Crystal  Symmetry  System  Functional  Remark  Result
Mg3Sc2N4  P-3m1  -  r²SCAN  -  net magnetic moment 0.00 μB per atom
La3 Ni1 O4  P-3m1, trigonal  -  PET-OMat, harmonic, on a structure that the potential relaxed and DFT didn't  -  lowest optical phonon at Γ (negative if imaginary) by a learned potential 10 cm⁻¹; highest phonon at Γ without the LO shift by a learned potential 536 cm⁻¹; lowest phonon among the waves that double the cell (negative if imaginary) by a learned potential 5 cm⁻¹; top of the phonon spectrum by a learned potential 536 cm⁻¹
HfTi3N  Pmn21  -  r²SCAN  -  bulk modulus 143 GPa
Fe2 Mn2 Si5 Ta2  Ibam, orthorhombic  -  r²SCAN  -  shear modulus 107 GPa; Young's modulus 267 GPa
B2CO5  Cmc21  -  r²SCAN  -  net magnetic moment 0.00 μB per atom
Bi1 O5 Ti2  C2/m, monoclinic  -  r²SCAN+U+rVV10  -  density 6.03 g/cm³; energy above competing phases 129 meV/atom
chalcopyrite BeSnN<sub>2</sub>  -  -  r²SCAN+rVV10  -  volume 10.9 Å³ per atom
Cu2 O6 Ru1 W1  P1, triclinic  -  r²SCAN  -  density 7.72 g/cm³; energy above competing phases 76 meV/atom; cohesive energy 5.27 eV/atom; states at Fermi level 0.21 per eV per atom
Ag1 Ca1 Co1 F6  Pmmm, orthorhombic  -  r²SCAN+U  -  formation energy -2.56 eV per atom
MgHg7Te8  F-43m  -  r²SCAN+rVV10  -  shear modulus 13 GPa; Young's modulus 36 GPa
Au1 Ca1 F1 S1  Cmme, orthorhombic  -  r²SCAN  -  formation energy -2.19 eV per atom
La1 Mg1 O4 Y1  P2<sub>1</sub>/c, monoclinic  -  r²SCAN  -  formation energy -3.41 eV per atom
Al1 Cd1 F7 Sr1  Pnma, orthorhombic  -  r²SCAN  -  volume 12.4 Å³ per atom
B11 Ba1 C1 Na1  Imm2, orthorhombic  -  r²SCAN+rVV10  -  bulk modulus 154 GPa
Co1 O5 Sr2 Y1  Pnma, orthorhombic  -  r²SCAN+U  -  volume 15.3 Å³ per atom
rock-salt tin(II) sulfide  -  -  G₀W₀@HSE06 with spin-orbit coupling  -  inversion energy by G0W0 (negative if inverted) -0.41 eV; margin of the class by G0W0 0.41 eV; lasting inversion energy by G0W0 0.00 eV
Ca2B6O11  P4bm  -  DD-r²SCANH  -  calculated band gap 10.42 eV
BaMoO3F2  P-1  -  HSE06  -  net magnetic moment 0.00 μB per atom
O3 Ti1 Zr1  P2<sub>1</sub>2<sub>1</sub>2<sub>1</sub>, orthorhombic  -  r²SCAN+U  -  formation energy -3.30 eV per atom
ordered BaTa<sub>2</sub>Se<sub>1.5</sub>S<sub>2.5</sub>  Pm, monoclinic  -  r²SCAN+rVV10  -  mean linear thermal expansion at 300 K in the full quasi-harmonic approximation by r2SCAN 7.5 10⁻⁶/K; share of the positive part of the expansion at 300 K that modes with a negative Grüneisen parameter cancel, by r2SCAN 0.00 %
Ir2 Pt1 Zr1  P4/mmm, tetragonal  -  r²SCAN  -  density 17.78 g/cm³; energy above competing phases 9 meV/atom; cohesive energy 7.30 eV/atom; states at Fermi level 0.42 per eV per atom
Cd1 Se2 Te1 Zn2  Cc, monoclinic  -  r²SCAN+rVV10  -  shear modulus 22 GPa; Young's modulus 58 GPa
Fe1 P1 Se1  P2<sub>1</sub>/c, monoclinic  -  r²SCAN  -  formation energy -0.39 eV per atom
cobalt monoxide (CoO)  C2/m, monoclinic  transition: Curie  r²SCAN linear response, Monte Carlo  -  Curie temperature by linear response 299 K
Hf1 Mn2 Nb1  I4/mmm, tetragonal  -  r²SCAN  -  bulk modulus 116 GPa
Co2 Rh1 Si1  P4<sub>2</sub>/mnm, tetragonal  -  r²SCAN  -  density 8.44 g/cm³; energy above competing phases 212 meV/atom; cohesive energy 5.12 eV/atom; states at Fermi level 0.78 per eV per atom
As2 Se3 Y4  C2/m, monoclinic  -  r²SCAN+rVV10  -  volume 26.7 Å³ per atom
Cu2 Fe1 Ga1 Te4  I-42m, tetragonal  -  r²SCAN+rVV10  -  bulk modulus 58 GPa
As3 Cu2 Sr1 Ta1  C2, monoclinic  -  r²SCAN  -  formation energy -0.57 eV per atom
Ge1 Na1 O6 Ru1 Sr1  P4/nmm, tetragonal  -  HSE06  -  calculated band gap 1.86 eV
GeNbO  C2  -  r²SCAN  the magnetic order is undecided  net magnetic moment 0.02 μB per atom
I11 Mn2 Rb7  P1, triclinic  -  r²SCAN+U+rVV10  -  shear modulus 6 GPa; Young's modulus 14 GPa